DFT results

amorphous GaZnO_x (Ga/Zn = 2/1), Ga atom (bonded to 4 O; 2.43 Å from the defect) at interstitial H (charge -1; as a hydroxyl; nearest metals Zn at 2.4 Å, Ga at 2.4 Å, Ga at 2.4 Å, Zn at 2.5 Å and Ga at 2.6 Å) by HSE06 on r2SCAN geometries (remark: such values missed their lab check; a learned potential made the glass; metals trap two of the electrons; includes a lasting rearrangement of the glass) -> C_Q (e²qQ/h) of ⁷¹Ga 12.8 MHz
(10-10) molybdenum monophosphide surface (space group #187), WC-type structure, 16.8 Å slab, cut between atomic planes 1.87 Å apart, with P outermost on one side and Mo on the other, reconstructed in a cell of 6.36 × 6.47 Å, on the side cut with P outermost, for the outermost P atom by r2SCAN meta-GGA (remark: r2SCAN probably overstates the clean faces' magnetism) -> net Bader charge -0.62 e, closest P-Mo contact 2.495 Å
HF-assisted hydrolysis of the Si-O bond of Si(OH)$_3$-OH in aqueous solution, 3 further explicit waters, etchant at 1 mol/L, associative path by ωB97M-V/SMD//B3LYP-D4 (remark: this method missed its lab check) -> ΔG‡ component at 25 °C from the electronic energy in vacuum -3.7 kJ mol⁻¹, continuum solvation contribution to the Gibbs energy of activation at 25 °C 13.6 kJ mol⁻¹, ΔZPE term of the free-energy barrier ΔG‡ at 25 °C 15.7 kJ mol⁻¹, thermal enthalpy contribution to ΔG‡ at 25 °C -5.1 kJ mol⁻¹, entropic contribution (−TΔS‡) to the Gibbs free energy of activation at 25 °C 62.5 kJ mol⁻¹
MgO(100), clean surface, band of the Mg-N stretch of N bonded to two C and Mg (mixed with the skeletal bend at N bonded to two C and Mg; motion of the slab's own bonds; one mode per cell) at the reacting site after the step SiMe3(NMe2) → SiMe3* + NMe2*, 1.4 nm² cell by HSE06-D3(BJ) (remark: not checked against measurements; the product may have lower forms; less sure, as it couples to atoms that were held) -> IR intensity per cell from the dynamic dipole normal to the surface 48 km/mol